Computed values

rev-vdW-DF2 gives Pt2SnSe6 in C2/m (remark: doubtful: the gap is so narrow that the bands may be inverted) an electron effective mass of 0.38 m_0.
r²SCAN+rVV10 predicts that silicon tetrabromide in C2/c has an electron effective mass of 0.71 m_0.
DFT (PBEsol) gives foordite tin niobate (-2.4% [100] uniaxial strain) an electron effective mass of 1.70 m_0.
mBJ predicts that Al5InP2As4 in Cm (remark: doubtful) has an electron effective mass of 0.37 m_0.
hybrid DFT (HSE06) gives AuSr2LiO4 in P4/mmm (-1% isotropic strain within the (001) plane) (remark: doubtful: two programs disagree under PBEsol) an electron effective mass of 0.35 m_0.
MVS gives ordered Zn0.5Hg0.5S0.25Se0.75 in P3m1 an electron effective mass of 0.14 m_0.
HISS gives LiSc2BiO6 in R3 (-1.5% biaxial strain in the (0001) plane) (remark: doubtful) an electron effective mass of 0.83 m_0.
GLLB-SC gives SiSn in F-43m (+1.5% biaxial strain in the (111) plane, other dimensions held) an electron effective mass of 0.14 m_0.